First-principles data

We ran rev-vdW-DF2 on 2H-niobium ditelluride and found that its magnetic moment is 0.00 μB/atom.

When intermetallic ZrMnIr (Imma) is calculated with r²SCAN, the largest atomic magnetic moment is 3.17 Bohr magnetons, the saturation magnetisation μ_0M_s is 0.00 T, the spin polarization ratio at the Fermi energy (absolute value) is 0.00 % and the energy change from FM to the most stable non-FM ordering is -76 meV per magnetic atom.

We ran r²SCAN on the intermetallic MoNi5Cu2 (114) surface (I4/mmm) (without spin polarization) and found that its work function φ is 5.02 eV.

When intermetallic TaAl5 (P6322) is calculated with r2SCAN, for the best-conducting or the mean polarisation (remark: above a zero of ε1 at 0.88 eV that is too damped to count), the lowest plasmon excitation energy (polarization-averaged or polarized along the best-conducting direction) is 17.33 eV.

We ran HSE06 on Sr3Sn2O7 (Cmc21) and found that its magnetic moment is 0.00 μB/atom.

We ran r2SCAN, from the elastic constants on lithium niobite (LiNbO2) and found that its polycrystalline P-wave velocity V_P is 7.40 km s⁻¹, its polycrystalline transverse sound velocity is 4.39 km s⁻¹ and its Θ_D (elastic) is 664 K.

We ran r²SCAN on intermetallic LiSrCu (C2/m) and found that its current spin polarisation (positive for majority spin) is 0.00 %, its minimum directional plasma frequency is 3.32 eV, its max. eigenvalue of the ω_p tensor is 4.30 eV, its ρλ is 18.2 10⁻¹⁶ Ω m², its best-axis ρλ product is 15.4 10⁻¹⁶ Ω m² and its ρ × λ (worst-case axis) is 24.8 10⁻¹⁶ Ω m².

When intermetallic HfMn2 (P63/mmc) is calculated with r2SCAN+DMFT at 600 K with a fixed double counting, the relative change in resistivity for a tenfold reduction in the assumed scattering rate is 24 %, the DMFT-calculated S²/ρ in the PM phase at 600 K is 0.1 μW/(cm K²) and the paramagnetic DMFT electronic thermal conductivity at 600 K is 11.8 W/mK.